Compound & Space group & System & Theory & Remark & Result \\
\hline
ordered Mg$_{0.25}$Zn$_{0.75}$F$_2$ & Immm, no. 71 & neutral missing fluorine atom (site 1 of 3), 36-atom cell & GGA-PBEsol & doubtful & net magnetic moment of the simulation cell (spin only) 0.111 Bohr magnetons; largest atomic spin magnetic moment 0.005 Bohr magnetons \\
PbSn$_3$S$_2$Se$_2$ & - & two-dimensional (2D) nanosheet & GGA-PBEsol & - & computed energy band gap 1.0 eV \\
Sc$_2$CdO$_4$ & R3m, no. 160 & zinc-for-cadmium substitution (4-fold site), 1 in 4 & GGA-PBEsol & - & a 6.291 angstrom; lattice parameter c 15.73 angstrom; mean dopant–neighbour distance over the 4 closest atoms 2.015 angstrom; ΔV/V (per-atom volumes) -2.655 % \\
BiAgSCl$_2$ (100) & Cmcm, no. 63 & 6.0 Å film & GGA-PBEsol & - & mean nearest-neighbour distance 2.484 angstrom; geometric slab thickness excluding atomic radii 5.872 angstrom; shortest interatomic contact 2.385 angstrom \\
CdNaO$_2$ & R$\bar{3}$m, no. 166 & manganese-for-cadmium substitution, 25% Mn & GGA-PBEsol & doubtful & average DOS within approximately ±0.4 eV of the Fermi level 0.443 states/eV per atom; spin polarization near E$_F$ 58.16 % \\
VWNbTaO$_8$ & Pm, no. 6 & - & LDA & - & average bond length from Nb to its 6 closest atoms 2.034 angstrom; average bond length from Ta to its 6 closest atoms 2.009 angstrom \\
ordered ZnS$_{0.6}$Se$_{0.4}$ (11$\bar{2}$0) & R3m, no. 160 & 3.9 Å film & GGA-PBE & - & mean nearest-neighbour distance 2.305 angstrom; geometric slab thickness excluding atomic radii 2.572 angstrom; shortest interatomic contact 2.262 angstrom \\
VTiZrN$_3$ & P3m1, no. 156 & neutral zirconium on the vanadium site, 24-atom cell, from the pure elements & TPSS & doubtful: it includes the strain energy of another functional's geometry & E$_f$ -1.3 eV \\
GaAlSc$_3$YN$_6$ & C2, no. 5 & - & GGA-PBE & - & heat of formation -1.3 eV atom⁻¹ \\
WTa (100) & Cmmm, no. 65 & 6.5 Å film & GGA-PBE & - & workfunction 4.0 eV \\
Co3Fe & Pm-3m & - & EAM (force field) & - & Hill shear modulus 49.98 GPa; Young's modulus E in the Hill approximation 135.8 GPa; elastic constant C$_{11}$ 184.0 GPa; elastic constant C$_{12}$ 148.9 GPa; elastic constant C$_{44}$ 97.30 GPa; Hill-averaged Poisson ratio 0.359 \\
C15 Co$_2$Ta & Fd$\bar{3}$m, no. 227 & iron-for-cobalt substitution, 1 in 16 & GGA-PBE & - & average DOS within approximately ±0.4 eV of the Fermi level 1.405 states/eV per atom; spin polarization near E$_F$ -14.58 %; largest atomic spin magnetic moment 1.717 Bohr magnetons \\